decomposition of adsorbed BHN(C(CH3)(NCH3))(CH3) to adsorbed N,N'-dimethylacetamidinate and adsorbed BH over Ir(111), Me-amd: N,N'-dimethylacetamidinate / r2SCAN+rVV10//rev-vdW-DF2 (remark: the same calculation in rev-vdW-DF2 missed its lab check) / barrier height from the adsorbed reactant to the transition state: 0.63 eV
*RhCl2 → *RhCl + *Cl over Rh(111) / rev-vdW-DF2 (remark: this method missed its lab check) / barrier height from the adsorbed reactant to the transition state: 0.32 eV
reaction Al(Me-amd)(CH3)* → Al(CH3)* + Me-amd* on Ru(10-11), Me-amd: N,N'-dimethylacetamidinate / optB88-vdW//rev-vdW-DF2 (remark: the same calculation in rev-vdW-DF2 missed its lab check) / barrier height from the adsorbed reactant to the transition state: 0.34 eV
elementary step SiCl2N(CH3)2* + * → SiClN(CH3)2* + Cl* on NbSi2(10-12) with Si termination / RPBE//rev-vdW-DF2 / barrier height from the adsorbed reactant to the transition state: 0.63 eV
the reaction CH3CHCH2* → CH3CHCH* + H* on Al/Ni-terminated NiAl(110) / r2SCAN+rVV10//rev-vdW-DF2 (remark: the same calculation in rev-vdW-DF2 missed its lab check) / barrier height from the adsorbed reactant to the transition state: 0.68 eV / transition-state level on the energy profile, with the gas-phase reactant as zero: 0.12 eV
the reaction C2H6* → C2H5* + H* on Hf/N-terminated HfN(100) / optB88-vdW//rev-vdW-DF2 (remark: the same calculation in rev-vdW-DF2 missed its lab check; the program warned about an electronic state) / barrier height from the adsorbed reactant to the transition state: 1.28 eV / transition-state level on the energy profile, with the gas-phase reactant as zero: 0.92 eV
the reaction Ta(CH3O)(NH)* → Ta(CH3OH)N* on N-terminated ε-TaN(10-11) / r2SCAN+rVV10//rev-vdW-DF2 (remark: the same calculation in rev-vdW-DF2 missed its lab check) / barrier height from the adsorbed reactant to the transition state: 2.07 eV
SiClOH* → SiOH* + Cl* on the Si-terminated (10-11) surface of hexagonal MoSi2 / RPBE//rev-vdW-DF2 / barrier height from the adsorbed reactant to the transition state: 0.36 eV